Simulation summary

crystal & space group & case & functional & calculated bandgap [eV] \\
\hline
InGa3P4 (010) & Cm & 3.9 Å film & PBE0@PBE & 3.22 \\
SnSi5 (010) & Imm2 & 11.9 Å film, hydrogen-capped & DFT (PBEsol) & 0.52 \\